DFT results

## (0001)-oriented β-Si3N4 with 6.0 NH2 and 6.0 NH surface species per nm², band of the scissor of NH2 bonded to Si (3 modes per cell) at the reacting site before the step N-H* + RuCp2 → N-Ru(C5H5)* + CpH, cell covering 1.5 square nanometres
r²SCAN+rVV10 results
remark: not checked against measurements
infrared intensity (per cell, field normal to the surface): 94 km/mol

## Si0.5Ge0.5(100) with each dimer bearing OH at its Si end and H at its Ge end, on alternating sides from dimer to dimer along the row, band of the Si-O stretch of OH bonded to Si (mixed with the bend of OH bonded to Si; motion of the slab's own bonds; one mode per cell) at the reacting site after the step O-H* + Hf(NMe2)4 → O-Hf(NMe2)3* + HNMe2, cell covering 1.2 square nanometres
DFT (PBEsol) results
remark: not checked against measurements; one random arrangement of the alloy; the product may have lower forms; rough, from few k-points
infrared intensity (per cell, summed over both in-plane directions): 29 km/mol

## pristine Ru(0001) slab, band of the O-C stretch of CH3 bonded to O (one mode per cell) at the reacting site before the step OMe* + H* → MeOH (earlier: MeOH dissociates at a bond to H), cell covering 1.0 square nanometres
rev-vdW-DF2 results
remark: not checked against measurements
infrared intensity (per cell, field normal to the surface): 51 km/mol

## hydroxylated (101) face of α-cristobalite SiO2 with 4.9 OH nm⁻² present as single silanols, band of the bend of OH bonded to Ta (mixed with the motion of the slab's own bonds; the 2nd highest in wavenumber of 3 such; 3 modes per cell) at the reacting site before the step Ta-O-H* + HfCl4 → Ta-O-HfCl3* + HCl (earlier: TaCl5 binds at O-H and loses Cl as HCl, then H2O replaces the grafted group's Cl with OH, releasing HCl (four times)), cell covering 1.6 square nanometres
rev-vdW-DF2 results
remark: not checked against measurements; less sure, as it couples to atoms that were held
infrared intensity (per cell, field normal to the surface): 49 km/mol

## amorphous InGaZnO4 with a surface OH density of 6.9 nm⁻², band of the Mo-O stretch of O bonded to Mo (one mode per cell) at the reacting site after the step O-MoO2Cl* + H2O → O-MoO2(OH)* + HCl (earlier: MoO2Cl2 binds at O-H and loses Cl as HCl), cell covering 1.2 square nanometres
DFT (PBEsol) results
remark: not checked against measurements; one small patch, and a learned potential made the glass; the product may have lower forms; rough, from few k-points
infrared intensity (per cell, summed over both in-plane directions): 780 km/mol

## pristine Rh(111) slab, band of the rock of NH2 bonded to N and Rh (mixed with the twist of NH2 bonded to N and Rh; bend of NH bonded to N and two Rh; one mode per cell) at the reacting site after the step N2H4 → NHNH2* + H* (N2H4 dissociates at a bond to H), cell covering 1.0 square nanometres
DFT (PBEsol) results
remark: not checked against measurements; the product may have lower forms
infrared intensity (per cell, field normal to the surface): 0.0 km/mol

## pristine Mo(110) slab, band of the umbrella of CH3 bonded to Si (one mode per cell) at the reacting site after the step SiMe3(NMe2) → SiMe3* + NMe2*, cell covering 1.1 square nanometres
rev-vdW-DF2 results
remark: not checked against measurements; the product may have lower forms
infrared intensity (per cell, field normal to the surface): 0.9 km/mol

## (001) face of silicon (2×1 structure, rest of the surface covered with H), band of the antisymmetric C-H stretch of CH3 bonded to Si (2 modes per cell) at the reacting site after the step SiH3CH3(g) → SiH3* + CH3* (at the two atoms of one dimer (bare Si and bare Ge)), cell covering 2.4 square nanometres
r²SCAN+rVV10 results
remark: not checked against measurements; the product may have lower forms
infrared intensity (per cell, field normal to the surface): 0.1 km/mol

## H-covered In0.5Ga0.5P(001)-2×2, band of the rock of PH2 bonded to P (one mode per cell) at the reacting site after the step PH3(g) + H* → PH2* + H2(g) (at a surface P atom; with one H on each dimer), 1.3 nm² cell
r²SCAN+rVV10 results
remark: not checked against measurements; the product may have lower forms
infrared intensity (per cell, field normal to the surface): 0.0 km/mol

## Ge(100)-(2×1), with one H on each dimer atom, band of the bend of GeH bonded to three Ge (6 modes per cell) at the reacting site before the step Ge-H* + MoO2Cl2 → Ge-MoO2Cl* + HCl, 1.3 nm² cell
rev-vdW-DF2 results
remark: not checked against measurements
infrared intensity (per cell, field normal to the surface): 0.8 km/mol

## AlN(10-10) surface with each top-layer Al capped by one OH and each top-layer N by one H, band of the bend of OH bonded to Al (2 modes per cell) at the reacting site after the step O-H* + HfCl4 → O-HfCl3* + HCl, cell covering 0.9 square nanometres
DFT (PBEsol) results
remark: not checked against measurements; the product may have lower forms; rough, from few k-points
infrared intensity (per cell, summed over both in-plane directions): 570 km/mol

## pristine Ir(111) slab, band of the skeletal bend at N bonded to two C, Ir and Ti (mixed with the symmetric Ti-N stretch of N bonded to two C, Ir and Ti; rock of CH3 bonded to N; the higher in wavenumber of 2 such; one mode per cell) at the reacting site after the step Ti(NMe2)4 → Ti(NMe2)3* + NMe2*, cell covering 1.0 square nanometres
rev-vdW-DF2 results
remark: not checked against measurements; the product may have lower forms
infrared intensity (per cell, field normal to the surface): 4.0 km/mol

## TiN(111), with a full layer of O in the places of the next N, and H on one O in three, band of the antisymmetric Si-C stretch of CH3 bonded to Si (mixed with the rock of CH3 bonded to Si; 2 modes per cell) at the reacting site after the step O-H* + SiMe3(NMe2) → O-SiMe3* + HNMe2, 0.9 nm² cell
r²SCAN+rVV10 results
remark: not checked against measurements; an idealized termination; the product may have lower forms
infrared intensity (per cell, field normal to the surface): 0.0 km/mol

## α-Al2O3(0001) (hydroxylated, bridging OH: 15.3 nm⁻²), band of the C-C stretch of CH bonded to two C (mixed with the antisymmetric deformation of CH3 bonded to C; bend of CH bonded to two C; the lower in wavenumber of 2 such; one mode per cell) at the reacting site after the step O-H* + Hf(MeCp)2Me(OMe) → O-Hf(MeCp)2(OMe)* + CH4, cell covering 1.4 square nanometres
r²SCAN+rVV10 results
remark: not checked against measurements; the product may have lower forms
infrared intensity (per cell, field normal to the surface): 0.0 km/mol

## clean (010) surface of the β polymorph of Ga2O3, band of the rock of CH3 bonded to N (mixed with the antisymmetric deformation of CH3 bonded to N; the highest in wavenumber of 3 such; one mode per cell) at the reacting site after the step SiMe3(NMe2) → SiMe3* + NMe2*, cell covering 1.4 square nanometres
DFT (PBEsol) results
remark: not checked against measurements; the product may have lower forms; rough, from few k-points
infrared intensity (per cell, summed over both in-plane directions): 2.4 km/mol